DFT results

When an In atom (bonded to 5 O at 2.05 to 2.45 Å) in amorphous In-Ga oxide (In:Ga = 1:2) (defect-free, quenched sample 8) is calculated with r²SCAN with semicore states (remark: such values missed their lab check, which had only other elements; a learned potential made the glass), the quadrupole coupling C_Q of ¹¹⁵In is -358 MHz. We ran r2SCAN meta-GGA on an In atom (bonded to 5 O; 3.83 Å from the defect) at interstitial H (charge -1; as H on metal; nearest metals In at 1.8 Å, In at 1.9 Å, In at 3.0 Å, In at 3.4 Å and Zn at 3.7 Å) in indium zinc oxide (amorphous, 2 In per 1 Zn) (remark: such values missed their lab check, which had only other elements; a learned potential made the glass; usually not the lowest form at this charge; includes a lasting rearrangement of the glass) and found that its quadrupole coupling C_Q of ¹¹⁵In is -191 MHz and its field-gradient asymmetry η is 0.52. When an In atom (bonded to 6 O at 2.11 to 2.27 Å) in indium gallium oxide (amorphous, 2 In per 1 Ga) (pristine structure from quench run 7) is calculated with LAK on r²SCAN geometries (remark: such values missed their lab check, which had only other elements; a learned potential made the glass), the quadrupole coupling C_Q of ¹¹⁵In is -135 MHz. We ran LAK on r²SCAN geometries on an In atom (bonded to 6 O at 2.07 to 2.25 Å) in amorphous In-Ga-Zn-O (In:Ga:Zn = 3:1:1) (pristine structure from quench run 5) (remark: such values missed their lab check, which had only other elements; a learned potential made the glass) and found that its quadrupole coupling C_Q of ¹¹⁵In is -194 MHz.